Task: estimate the r²SCAN+D3(BJ) result for VMo₂S₄Te₂ (space group No. 156) (at the lattice parameters of WMo₂S₄Te₂).
Answer: magnetic moment per atom 0.12 μB/atom

Task: estimate the r2SCAN result for LiTiSe₂ (space group No. 166).
Answer: magnetic moment per atom 0.25 μB/atom

Q: What does HISS give for Ca₄Ir₂Co₂AlGa (space group No. 5)?
A: The magnetic moment per atom is 0.33 μB/atom.

Q: What does AM05 give for Ni₃Pb (space group No. 221) (at the lattice parameters of Pd₃Pb)?
A: The magnetic moment per atom is 0.00 μB/atom.

Task: estimate the HSE03 result for CoNi5 (space group P4/mmm).
Answer: magnetic moment per atom 0.99 μB/atom

Task: estimate the r2SCAN result for CaFeAs₂O₆ (space group No. 146).
Answer: magnetic moment per atom 0.40 μB/atom

Task: estimate the r2SCAN result for ScPt₂Co (space group No. 123).
Answer: magnetic moment per atom 0.42 μB/atom

Q: What does BEEF-vdW give for KUCuS₃ (space group No. 63) (uniaxially strained by +1.5% along [001])?
A: The magnetic moment per atom is 0.33 μB/atom.

Q: What does rev-vdW-DF2 give for molybdenum(IV) chloride (space group No. 65)?
A: The magnetic moment per atom is 0.00 μB/atom.

Task: estimate the HSE06 result for Fe₃CoPd₂Ni₆ (space group No. 99) (under biaxial strain of +1.5% in the (110) plane).
Answer: magnetic moment per atom 1.46 μB/atom

Measurements on MnAs (P63/mmc) find a saturation moment per atom of 1.7 μB (NiAs type, extrapolated to 0 K, magnetization).
Task: estimate the LDA (VWN) result for MnAs (space group P63/mmc).
Answer: magnetic moment per atom 1.15 μB/atom

Task: estimate the HSE06 result for MoAu5 (space group P2/m) (+1.6% biaxial strain in the (001) plane, other dimensions held).
Answer: magnetic moment per atom 0.00 μB/atom